{"compound": "alpha-quartz silica", "space_group": "P3₂21", "system": "interstitial N", "method": "r2SCAN with HSE06 band edges", "remark": "a lower state may be missing; the host's gap may be too narrow", "double donor level (2+/1+) above Ev [eV]": 1.20, "double donor level (2+/1+) below Ec [eV]": 6.59, "donor level (1+/0) above Ev [eV]": 2.23, "donor level (1+/0) below Ec [eV]": 5.56, "acceptor level (0/1−) above Ev [eV]": 4.73, "acceptor level (0/1−) below Ec [eV]": 3.06}
{"compound": "Si", "space_group": "Fd-3m", "system": "ordered alloy with B on 1 of 32 Si sites, neutral Si31B cell of symmetry I-43m, in tension along [111], other stresses relaxed", "method": "HSE06 on r2SCAN geometries", "remark": "not checked against measurements; a rough estimate, from a coarse k-mesh; earlier instabilities weren't tested", "theoretical tensile strength (estimated at the strain of the r2SCAN stress peak) [GPa]": 24.4}
{"compound": "cubic Mo (molybdenum)", "space_group": "Im3̄m", "system": "free-standing (111) slab, 0.73 nm thick,, 8 monolayers", "method": "PBEsol + non-self-consistent spin-orbit coupling on rescaled r2SCAN geometries", "electronic density of states at the Fermi energy, N(EF) [states/(eV atom)]": 0.948}
{"compound": "reaction of SiH₃N(CH₃)₂ with SiH₂Cl₂ to form CH₃N(CH₃)SiH₂SiHCl₂ and H₂ in the gas phase", "method": "ωB97X-D3(BJ)", "ΔrS(298 K, 1 bar) [J/(mol K)]": -46.6, "ZPE contribution to the enthalpy of reaction [kJ/mol]": -13.3}
{"compound": "dissociation step *SiH₃OH → *SiH₃ + *OH on the (0001) facet of Ru", "method": "harmonic transition-state theory on r2SCAN+rVV10//rev-vdW-DF2", "remark": "the same calculation in rev-vdW-DF2 missed its lab check on barriers; it probably has a faster way to split; only an estimate, as no saddle converged; a reactant or product has no intact minimum", "log10 of the reverse reaction rate per site in s⁻¹ at unit coverages and 300 °C": 5.8}
{"compound": "Pca2_1 Hf₀.₅Zr₀.₅O₂ (001) slab in vacuum (2 cation layers)", "system": "polar direction c, Hf/Zr/Hf/Zr plane sequence, per 26 Å² cell the positive face gains 1 F⁻ and the negative face has as many O replaced with F", "method": "LDA on r2SCAN+rVV10 geometries", "remark": "not checked against measurements", "bulk energy difference ΔE, parent phase minus monoclinic (P21/c) phase [meV per cation]": 43.9}
{"compound": "monoclinic InGaZnO₄ (IGZO)", "space_group": "P2/m", "system": "O-site N paired with the Ga vacancy, cation-ordered structure, lowest-energy configuration for each charge state", "method": "DFT-HSE06", "remark": "the pair may not be bound; an unsure charge correction; not checked against measurements", "V_rel (q = -3, EF = VBM) [Å^3]": 9.8, "ΔV_rel (q = -3, EF = EC) [Å^3]": -1.3}
{"compound": "the gas-phase dissociative electron attachment e⁻ + Si(NMe2)4 → Si(NMe2)3⁻ + NMe2", "method": "r2SCAN-D4//ωB97X-D3(BJ)", "remark": "not checked against measurements", "thermodynamic energy threshold E_thr at 0 K [eV]": 2.94}
{"compound": "zincite (zinc oxide)", "system": "Zn-site Sc, in the q = +1 charge state", "method": "DFT-r2SCAN", "minimum principal value of the onsite force-constant tensor Φii of the scandium atom [eV/Å²]": 18.0, "on-site force constant of Sc along the intermediate principal axis [eV/Å²]": 21.4, "on-site IFC of Sc (stiffest axis) [eV/Å²]": 21.4}
{"compound": "bare (110) face of RuAl", "system": "surface Al atom (bonded to 6 Ru and Al, and to O of the adsorbate; 0.1 Å above the adsorbate-free surface's top heavy atom) beside reacted NO (split into N (on Al and Ru) and O (on Al and Ru)), areal coverage of 1.00 per square nanometer", "method": "RPBE ΔSCF on r2SCAN+rVV10 geometries", "remark": "its lab check passed, but had no case like this; its calibration, in a metal, may not carry over; other products may be lower", "Al 2p3/2 BE (vs. EF, one-point calibration to experiment) [eV]": 72.17}
{"compound": "the gas-phase dissociative ionization e⁻ + SbH2(OiPr) → SbH(OiPr) + H⁺ + 2 e⁻", "method": "B2GP-PLYP-D3(BJ)//ωB97X-D3(BJ)", "remark": "not checked against measurements", "thermodynamic energy threshold E_thr at 0 K [eV]": 16.20}
{"compound": "amorphous In-Ga oxide (In:Ga = 3:1)", "system": "O atom (bonded to 3 In and 1 Ga at 2.00 to 2.18 Å), defect-free, quenched sample 1", "method": "LAK on r2SCAN geometries", "remark": "such values missed their lab check; a learned potential made the glass", "electric quadrupole coupling constant C_Q of the O-17 nucleus [MHz]": -1.63}
{"compound": "H-covered Ge(001)-2×1", "system": "reaction PH3(g) + H* → PH2* + H2(g) (exchange with a surface group; the two bonds swap partners) at a surface Ge atom, 2.56 nm² cell", "method": "transition-state theory on ωB97M-V//r2SCAN+rVV10 with a CCSD(T) cluster correction", "remark": "not checked against measurements", "log rate (base 10, s⁻¹ per free site) with the gas at 1 Torr as the initial state, at 300 °C": -16.8, "log rate (base 10, s⁻¹ per free site) with the gas at 1 Torr as the initial state, at 400 °C": -13.8, "log rate (base 10, s⁻¹ per free site) with the gas at 1 Torr as the initial state, at 500 °C": -11.5, "log10 k (s⁻¹) for barrier crossing from the adsorbed state, 300 °C": -9.7, "log10 k (s⁻¹) for barrier crossing from the adsorbed state, 400 °C": -6.4, "log10 k (s⁻¹) for barrier crossing from the adsorbed state, 500 °C": -4.0}
{"compound": "a-C:H (36 at.% H, C₉₆H₅₄)", "system": "one H2O molecule, lowest-energy site in one cell, centered 2.35 Å from the nearest atom of the pristine glass, shortest H–H contact 1.95 Å", "method": "r2SCAN on r2SCAN+rVV10 geometries", "remark": "not checked against measurements; the glass is a bond-switching model; for the intact gas, which may also react with the glass", "solution energy (relative to the free gas, negative if bound) [eV]": -0.25}
{"compound": "dissociation of [Mn(NH₃)₃(H₂O)₃]²⁺ into [Mn(NH₃)₃(OH)(H₂O)]⁺, H₂O and H⁺ in water", "method": "ωB97M-V/C-PCM//B3LYP-D4 with no outer waters and a literature proton hydration energy", "remark": "the same calculation in ωB97M-V/SMD missed its lab check", "pK_a at 25 °C": 10.7}
{"compound": "reaction 2 Ru(chd)(CO)3(g) + 3 SiH4(g) → Ru2Si3(s) + 2 C6H6(g) + 6 CO(g) + 8 H2(g)", "system": "chd: 1,3-cyclohexadiene", "method": "CCSD(T) with measured sublimation enthalpies and rev-vdW-DF2's formation energy of the solid", "ΔH(298 K) of reaction [eV]": -0.72}